Q: What does PBEsol give for the band of the O-H stretch of OH bonded to Hf and Si (one mode per cell) at the reacting site after the step O-HfCl(OH)2* + H2O → O-Hf(OH)3* + HCl (earlier: HfCl4 binds at O-H and loses Cl as HCl, then H2O replaces the grafted group's Cl with OH, releasing HCl (twice)) on hydroxylated α-cristobalite SiO2(101) (single silanols, 4.9 OH/nm²) (lateral cell size 1.6 nm²) (remark: the product may have lower forms)?
A: The average length of the stretching bonds is 0.982 Å.

Task: estimate the rev-vdW-DF2 result for the band of the N-C stretch of CH2 bonded to C and N (mixed with the C-C stretch of CH3 bonded to C; wag of NH2 bonded to Hf and Si; the lower in wavenumber of 2 such; one mode per cell) at the reacting site after the step N-H* + Hf(NEtMe)4 → N-Hf(NEtMe)3* + HNEtMe on (NH2 + H)/Si(100)-(2×1) with one pair on every dimer and all pairs oriented alike along the row (lateral cell size 1.2 nm²) (remark: the product may have lower forms).
Answer: average length of the stretching bonds 1.460 Å